First-principles data

Q: What does PBE+D3(BJ) give for Al_{In}^× in AlGaIn2O6 (P-6m2) (30-atom supercell, referenced to the pure elements) (remark: doubtful: it includes the strain energy of another functional's geometry)?
A: The formation energy is -2.77 eV.

Q: What does PET-OMat-S (machine-learned potential) give for a neutral Ge-on-Se antisite in ThGeSe (I4/mmm) (30-atom cell, from the pure elements)?
A: The formation energy is 2.89 eV.

Task: estimate the RPBE result for V_{N}^× (site 2 of 4) in Al4N6ScY (Cm) (36-atom supercell, referenced to the pure elements) (remark: doubtful: it includes the strain energy of another functional's geometry).
Answer: formation energy 4.20 eV

Q: What does PBE give for V_{Ag}^× (site 2 of 2) in trisilver tetroxide (P21/c) (28-atom supercell, Ag-rich conditions) (remark: doubtful: it includes the strain energy of another functional's geometry)?
A: The formation energy is 2.06 eV.

Task: estimate the r2SCAN+D4 result for a neutral S interstitial in Cd3Hg2S4Se (Cm) (30-atom cell, from the pure elements) (remark: doubtful: it includes the strain energy of another functional's geometry).
Answer: formation energy 0.96 eV

Task: estimate the PBEsol result for Vac_{C}^× (site 2 of 4) in C4Si3V (P3m1) (32-atom supercell, referenced to the pure elements) (remark: doubtful: it includes the strain energy of another functional's geometry).
Answer: formation energy 2.09 eV

Task: estimate the SCAN result for Pb_{Pd}^× (5-fold site) in As2PbPd2 (P4/nmm) (30-atom supercell, referenced to the pure elements) (remark: doubtful: it includes the strain energy of another functional's geometry).
Answer: formation energy 0.91 eV

Q: What does PBEsol give for V_{Ge}^× in Al2CCaGe (P3m1) (30-atom supercell, referenced to the pure elements) (remark: doubtful: it includes the strain energy of another functional's geometry)?
A: The formation energy is 1.31 eV.

Task: estimate the LDA result for V_{As}^× in AsBGaSb (R3m) (28-atom supercell, referenced to the pure elements).
Answer: formation energy 2.52 eV

Q: What does r2SCAN+rVV10 give for Al_{i}^× in dhcp aluminium (48-atom supercell, referenced to the pure elements) (remark: doubtful: it includes the strain energy of another functional's geometry)?
A: The formation energy is 2.66 eV.

Task: estimate the rev-vdW-DF2 result for V_{Zr}^× in zirconium pentatelluride (Cmcm) (36-atom supercell, Te-rich conditions) (remark: doubtful).
Answer: formation energy 1.53 eV

Q: What does PBEsol give for Vac_{F}^× in rutile-type vanadium difluoride (+0.5% biaxial (001) strain, 24-atom supercell, F-rich conditions)?
A: The formation energy is 5.64 eV.